| crystal | symmetry | system | method | remark | result |
|---|---|---|---|---|---|
| amorphous Ga-Zn mixed oxide with a molar Ga-to-Zn ratio of 2:1 | - | O atom (bonded to 2 Ga and 1 Zn; 2.86 Å from the defect) at an O vacancy holding one H (charge +1; as H on metal; the missing O was bonded to 3 Ga; nearest metals Ga at 1.8 Å, Ga at 2.0 Å, Ga at 2.3 Å, Ga at 3.3 Å and Zn at 3.4 Å) | r²SCAN | such values missed their lab check; a learned potential made the glass | ¹⁷O C_Q 5.59 MHz; quadrupolar asymmetry 0.86 |
| gaseous SnF4(thf) | - | name: tetrafluoro(tetrahydrofuran)tin | ωB97X-D3(BJ) | - | zero-point energy E_ZP 3.504 eV |
| amorphous MoO3 with an OH density of 4.1 nm⁻², as a model of native Mo oxide | - | reaction Ru(tmm)(CO)3 → Ru(tmm)(CO)2* + CO (Ru(tmm)(CO)3 = tricarbonyl(trimethylenemethane)ruthenium) at a full inhibitor layer of 3-hexyne (bound by hexyne + H* → C6H11*; 2.7 per nm²), 1.46 nm² supercell, gas pressure 10 Pa | transition-state theory on r2SCAN+rVV10 | not checked against measurements; one patch of a glass that a learned potential made; with estimated vibrations | Arrhenius activation energy for desorption of the gaseous product at 250 °C 0.10 eV; log10(ν_des / s⁻¹) of the gaseous product at 250 °C 13.9; log10 of the rate coefficient for desorption of the gaseous product in s⁻¹ at 250 °C 12.9 |
| amorphous In-Ga mixed oxide with a molar In-to-Ga ratio of 3:1 | - | O atom (neighbours In at 2.09 Å (which has 4 O), In at 2.10 Å (5 O), In at 2.27 Å (6 O), In at 2.52 Å (6 O); 2.82 Å from the defect) at an O vacancy (charge +1; the missing O was bonded to 4 In; nearest metals In at 2.0 Å, In at 2.3 Å, In at 2.6 Å, In at 3.4 Å and In at 3.9 Å) | LAK on r2SCAN geometries | a learned potential made the glass; it may ionize in a larger cell; this form is never the stable one in HSE06 | s-projected atomic spin population (PAW sphere) 0.006 electrons; p-orbital spin population in the atom's PAW sphere 0.048 electrons |
| (Al, F) co-doped rutile TiO2 with 1 Al replacing Ti and 1 F replacing O in 8 formula units | - | single-domain epitaxial (110) film at 0 K, biaxial strain of -2%, fixed cell, most stable of the arrangements tested, Cm phase, ideal rutile frame with a ≤ b | r2SCAN+rVV10 with PBEsol's Born charges and ε∞ | this method missed its lab check; the cell is polar, so this may be a frozen ferroelectric's response; undoped rutile TiO2 comes out much too soft | average static dielectric constant 57.2; out-of-plane static κ 86.4; static dielectric constant along a 60.6; static dielectric constant along b 60.6; static dielectric constant along c 50.3 |
| interstitial tellurium within the layer of free-standing single-layer 2H-WTe2 | - | - | rev-vdW-DF2 | the same atoms are lower as another defect; not checked against measurements | binding energy of the free neutral atom to the sheet (positive if bound) -0.94 eV |
| O vacancy near the amorphous Al2O3/amorphous InGaZnO4 interface | - | within non-crystalline Al2O3, 1.4 Å from interface no. 2 | HISS | one site in one model; shallow levels aren't counted; a nearby site is lower; a lower state of another sort isn't counted; a lower structure may be missing | most stable charge state over the full E_F range of the a-InGaZnO4 bandgap 2 e |
| aqueous [Au(C2H4NO2)(H2O)] | - | linear, singlet, ligand bound by 1 amine N; ligand, in any protonation state: glycinate | ωB97M-V/SMD//B3LYP-D4 with no outer waters | - | intrinsic atomic orbital (IAO) charge of the Au atom 0.52 e; intrinsic atomic orbital charge on the glycinate ligand -0.70 e; q_IAO(H2O ligand) 0.18 e; highest IAO charge on any H atom 0.453 e |
| gaseous Pd(CO)2 | - | name: dicarbonylpalladium | ωB97M-V//ωB97X-D3(BJ) | - | C 2p AO contribution to the excess-electron MO (optimized anion) 64 %; O 2p AO contribution to the excess-electron MO (optimized anion) 21 %; excess-electron MO fraction outside the free atoms' occupied AO shells (optimized anion) 15 %; RMS radius of the excess-electron orbital in the relaxed anion 2.6 Å |
| copper | Fm-3m, cubic | Mn solute atom at the (111) surface, unreconstructed vicinal (557), step type: A (close-packed, square microfacet), terrace width: 12.4 Å, coverage: 1 Mn/7.6 Å of step | r2SCAN+rVV10 on rescaled PBEsol geometries | not checked against measurements; a single point with large forces left, so relaxing it would change the energy; the binding is too near zero to tell its sign | step-edge binding energy E_b (most favourable terrace site to most favourable step site, positive for attraction to the step) 0.02 eV; step energy change Δβ per unit length (Mn moved from terrace to step) -3 meV/Å; log₁₀ of the step/terrace Boltzmann population ratio per site at 25 °C (lowest-energy site of each, dilute limit) 0.4; log₁₀ of the step/terrace Boltzmann population ratio per site at 200 °C (lowest-energy site of each, dilute limit) 0.3; log₁₀ of the step/terrace Boltzmann population ratio per site at 400 °C (lowest-energy site of each, dilute limit) 0.2 |
| alpha-quartz silicon(IV) oxide | - | silicon–oxygen divacancy, charge +1, spin 1/2, about C1 symmetry, nucleus: O with 2 Si at 1.59 to 1.64 Å, 3.52 Å from the atom with the most spin | HSE06 | this charge is never the stable one | ¹⁷O principal hyperfine coupling constant (smallest in magnitude) 1.23 MHz; intermediate-magnitude principal value of the ¹⁷O hyperfine tensor 1.32 MHz; ¹⁷O principal hyperfine coupling constant (largest in magnitude) -18.5 MHz; core correction A_1c to the ¹⁷O Fermi-contact hyperfine coupling 5.19 MHz |
| α-Al2O3 | R-3c | C on Al's site next to a vacancy of O, charge 0, spin 1/2, about C1 symmetry, nucleus: Al with 5 O at 1.85 to 2.00 Å and 1 C at 2.23 Å, 2.23 Å from the atom with the most spin | DD-PBE0 on HSE06 geometries | this charge is never the stable one; the sign means little, as η is near 1 | ²⁷Al nuclear quadrupole coupling constant (NQCC) -4.14 MHz |
| a-InGaZnO4 model prepared by cooling at 270 K/ps | - | O atom (bonded to 2 Ga and 1 Zn; 3.35 Å from the defect) at an O vacancy holding one H (charge +1; as H on metal; the missing O was bonded to 1 In and 3 Zn; nearest metals Zn at 1.9 Å, Zn at 1.9 Å, Zn at 2.3 Å, In at 2.4 Å and Ga at 3.6 Å) | r²SCAN | such values missed their lab check; a learned potential made the glass | ¹⁷O C_Q 5.33 MHz; quadrupolar asymmetry 0.06 |
| boron nitride | F-43m, cubic | H in an interstitial position, q = -1, no scattering by free electrons or holes | PBEsol (partly with r2SCAN force constants) + T-matrix and Boltzmann transport | the same calculation in r2SCAN missed its lab check on dopants that give free carriers; the defect's scattering is probably a little low | defect concentration n_d that lowers κ_L by 10% at 300 K 5.8e+18 cm⁻³; defect concentration n_d that lowers κ_L by 50% at 300 K 1e+20 cm⁻³ |
| 4H-SiC (P63mc) with B on 2.08% of the C sites (1.0×10²¹ cm⁻³) | - | periodic array of neutral dopants, site beside 4 Si (quasi-cubic), at the undoped r2SCAN lattice, site symmetry 3m, no spin-orbit coupling | TASK on r2SCAN geometries | not checked against measurements; another form is close in energy, and other methods may prefer it | VBM energy of the doped crystal relative to the pristine VBM, after alignment at the host cores 0.223 eV; retained spectral weight at the valence band maximum (VBM) 74 %; B share of the VB edge 11 %; difference in valence band edge energy between spin channels (minority minus majority) 0.052 eV; ΔE_C on doping (host-core aligned) 0.071 eV; spectral weight P_Km(k) of the conduction band edge state 99 % |
| rutile magnesium difluoride | P4_2/mnm, tetragonal | substitutional P on the F site | G₀W₀@r2SCAN + r2SCAN relaxation energies | an unsure finite-size correction; the host's gap may be too narrow; not converged with the cell's size; not checked against measurements | E(3+/4+) - E_VBM 4.42 eV; E(2+/3+) - E_VBM 5.16 eV; E(+/2+) - E_VBM 6.60 eV |